Computed values

Sr2TiMnO6 in P4/mmm was studied in DFT-LDA (remark: not the ground state; doubtful), where its N(E) within ~0.2 eV of E_F equals 0.115 states/eV per atom and its spin polarisation in the vicinity of the Fermi level equals 87.72 %. Hg2STe in R-3m, rhombohedral (at 3 gigapascals) was studied in GGA-PBEsol, where its N(E) within ~0.2 eV of E_F equals 0.514 states/eV per atom, its mean Fermi velocity ⟨v_F⟩ equals 6.441 10⁵ m/s and its enthalpy with the P4/nmm phase taken as zero equals 0.700 meV/atom. Within TPSS, Sn4In in Ccce, orthorhombic is found to have a N(E) within ~0.2 eV of E_F of 0.520 states/eV per atom. Within r²SCAN, Pb2SiC2 in R3m, rhombohedral (remark: doubtful) is found to have a N(E) within ~0.2 eV of E_F of 0.289 states/eV per atom. Within GGA-PBEsol, Fe2CoNi in Cm is found to have a N(E) within ~0.2 eV of E_F of 0.919 states/eV per atom, a mean Fermi velocity ⟨v_F⟩ of 2.609 10⁵ m/s, a spin polarisation in the vicinity of the Fermi level of -60.07 % and a largest on-site spin moment of 2.590 μB. Within optB88-vdW, TaCrS2Se2 in P3m1, trigonal is found to have a N(E) within ~0.2 eV of E_F of 0.552 states/eV per atom. Within r²SCAN, Ti3NiSi4 in Pm (+0.75% uniaxial strain along [001]) is found to have a N(E) within ~0.2 eV of E_F of 0.540 states/eV per atom. MoW in Amm2, orthorhombic was studied in DFT-LDA, where its N(E) within ~0.2 eV of E_F equals 0.543 states/eV per atom. Within GGA-PBEsol, BiIn2Cu2 in P3m1, trigonal is found to have a N(E) within ~0.2 eV of E_F of 0.360 states/eV per atom. In2B3PSb4 in R3m, rhombohedral was studied in GGA-PBE, where its N(E) within ~0.2 eV of E_F equals 0.351 states/eV per atom. TaWCo6 in P4/mmm (-3.6% biaxial strain in the (001) plane) was studied in GGA-PBEsol, where its N(E) within ~0.2 eV of E_F equals 1.002 states/eV per atom, its strain-induced change in total energy equals 48.72 meV/atom and its half-trace of the in-plane stress tensor (compression negative) equals -19.82 GPa. Within PW91, Sn2CuAg5 in Pmm2, orthorhombic (uniaxial strain ε = +1.5% along [100]) is found to have a N(E) within ~0.2 eV of E_F of 0.261 states/eV per atom. Within PBE+SOC, MoAlN2 in P-3m1, trigonal (at 1.5 gigapascals) is found to have a N(E) within ~0.2 eV of E_F of 0.278 states/eV per atom and a mean Fermi velocity ⟨v_F⟩ of 6.525 10⁵ m/s. Within r2SCAN+D4, Zn6P3As in R-3m, rhombohedral is found to have a N(E) within ~0.2 eV of E_F of 0.103 states/eV per atom. NbTiGe2Si2 in F222, orthorhombic (uniaxial strain ε = +2% along [010]) was studied in LAK, where its N(E) within ~0.2 eV of E_F equals 0.263 states/eV per atom. Within r2SCAN+rVV10, RuZrCa2O6 in P4/mmm, tetragonal is found to have a N(E) within ~0.2 eV of E_F of 0.203 states/eV per atom, a spin polarisation in the vicinity of the Fermi level of -89.73 % and a largest on-site spin moment of 1.515 μB.